Calculated properties

Sr3In2Ga3 (Cmcm); r2SCAN meta-GGA; V_zz(In) -3.53 ×10²¹ V/m²; η_Q(In) 0.71; magnitude of e²qQ/h at the In site 65.8 MHz; highest ν_NQR(In) 10.5 MHz
orthorhombic SrAgAsO4 (Imma); r2SCAN meta-GGA; V_zz(As) -9.13 ×10²¹ V/m²; η_Q(As) 0.68; magnitude of e²qQ/h at the As site 68.7 MHz; highest ν_NQR(As) 36.9 MHz
monoclinic RaZr2F10 (C2/c); r2SCAN meta-GGA; V_zz(Ra) 2.97 ×10²¹ V/m²; η_Q(Ra) 0.44; V_zz(Zr) -5.24 ×10²¹ V/m²; η_Q(Zr) 0.95; magnitude of e²qQ/h at the Zr site 22.3 MHz; highest ν_NQR(Zr) 5.95 MHz
orthorhombic ScNiB4 (Pbam); r2SCAN meta-GGA; V_zz(Sc) 0.48 ×10²¹ V/m²; η_Q(Sc) 0.70; magnitude of e²qQ/h at the Sc site 2.54 MHz; highest ν_NQR(Sc) 0.516 MHz; V_zz(Ni) 3.66 ×10²¹ V/m²; η_Q(Ni) 0.31